Calculated properties

Crystal & Space group & Case & Method & Remark & Result & measured \\
\hline
GaCl₂I & C2/m, #12 & at 1.5 GPa & DFT (LDA) & - & minimum optical phonon frequency ω_min at the Γ point (imaginary modes negative) 26.47 cm⁻¹ & - \\
AgCu₂C₃N₃S₃ & Cm, #8 & - & HSE03 & - & calculated band gap E_g 3.08 eV & - \\
Sn₂CuPd₂ & P-3m1, #164 & - & PET-OMat-S (machine-learned potential) & - & mean atomic volume 19.0 A^3/atom & - \\
Rb2ZrI6 & Fm-3m & - & DFT (PBEsol) & - & ε_∞ (isotropic average) 4.845; isotropically averaged refractive index n(λ → ∞) 2.201; linear birefringence (e-ray index minus o-ray index) 0.000 & - \\
Cu3NbSeTe3 & R3m & - & DFT (PBEsol) & - & calculated lowest direct band-gap energy E_dir 1.409 eV & - \\
Ga₃RhCa & I4mm, #107 & - & DFT (r2SCAN) & - & mean density of states in a window of roughly ±0.2 eV centred on E_F 0.479 states/eV per atom; isotropically averaged Drude plasma energy 5.765 eV; Drude plasma frequency for light polarized in the basal plane 5.955 eV; Drude plasma frequency for light polarized along c 5.367 eV; (ρλ)_avg over directions 10.76 10⁻¹⁶ Ω m²; (ρλ)_ab 10.19 10⁻¹⁶ Ω m² & - \\
monoclinic gallium oxide & - & +2.4% biaxial strain in the (100) plane, other dimensions held & hybrid DFT (HSE06) & - & calculated lowest direct band-gap energy E_dir 3.829 eV & unstrained Ga2O3 (β, C2/m): smallest direct gap 4.9 eV (ARPES) \\
In₂Cs₃I₅ & C2/m, #12 & - & DFT (PBEsol) & - & mean atomic volume 48.4 A^3/atom & - \\
Al₂ZnCuLa & I-4m2, #119 & - & DFT (PBEsol) & - & heat of formation -0.37 eV/atom & - \\
beta-molybdenum digermanide & - & - & hybrid DFT (HSE06) & - & calculated band gap E_g 0.00 eV & MoGe2 (phase not stated): band gap 0 eV (metallic, no gap) \\
MoTa₅ & Cmmm, #65 & - & DFT (PBEsol) & - & polycrystalline longitudinal elastic wave velocity v_l 4.381 km s⁻¹; S-wave velocity of the polycrystalline material 2.054 km s⁻¹; Debye temperature (elastic) 266.5 K & - \\
Al₄NiRh₃ & P4/mmm, #123 & - & hybrid DFT (HSE06) & - & mean density of states in a window of roughly ±0.2 eV centred on E_F 0.209 states/eV per atom & - \\
Ga₂Al₃InN₆ & Cm, #8 & +3% biaxial strain in the (001) plane, other dimensions held & DFT (r2SCAN) & without LO-TO splitting & highest optical phonon frequency at Γ 694 cm⁻¹ & - \\
In₂LuLa₅N₂ & I4/mmm, #139 & - & SevenNet-0 (machine-learned potential) & - & minimum optical phonon frequency ω_min at the Γ point (imaginary modes negative) -25.27 cm⁻¹ & - \\
zinc silicon nitride (ZnSiN₂) & R3m, #160 & - & PBEsol on HSE06 bands + SOC & - & μ_h (⊥ c, 300 K) 72.35 cm2/V·s; hole mobility along the c axis at room temperature 11.96 cm2/V·s; mean μ_p within the strained plane at room temperature 42.16 cm2/V·s; hole drift mobility perpendicular to the plane of strain (T = 300 K) 72.35 cm2/V·s & - \\
Ag₅Ca & P6/mmm, #191 & - & DFT (r2SCAN) & - & heat of formation -0.15 eV/atom & - \\
HgCd₂SeS₂ & Imm2, #44 & - & r2SCAN+D3(BJ) & - & mean atomic volume 26.3 A^3/atom & - \\
ZnCd₂CaSe₄ & R3m, #160 & - & DFT (r2SCAN) & - & minimum optical phonon frequency ω_min at the Γ point (imaginary modes negative) 18.20 cm⁻¹ & - \\
CuLaTe₂ & P-42₁m, #113 & - & TM & - & mean atomic volume 31.4 A^3/atom & - \\
InNbF6 & Fm-3m & - & hybrid DFT (HSE06) & without LO-TO splitting & highest optical phonon frequency at Γ 682 cm⁻¹ & - \\
Mg₇CaSeSTe₆ & Pm, #6 & - & DFT (r2SCAN) & - & ρ_calc 3.495 g/cm3; mean nearest-neighbor separation 2.643 Å; lattice constant a 7.237 Å; cell parameter along the b axis 9.039 Å; unit-cell edge length c 7.892 Å; lattice angle β of the conventional cell 90.54 degrees & - \\
SnHfS₄ & P3m1, #156 & +4.5% uniaxial strain along [1-100], other dimensions held & r2SCAN+D3(BJ) & without LO-TO splitting & highest optical phonon frequency at Γ 345 cm⁻¹ & - \\
ZnLaCa & I4mm, #107 & - & WC & - & heat of formation -0.14 eV/atom & - \\
OsMn₂Si & Pmmm, #47 & -1.2% biaxial strain in the (100) plane & DFT (PBEsol) & doubtful & net spin moment 0.51 μB per atom & - \\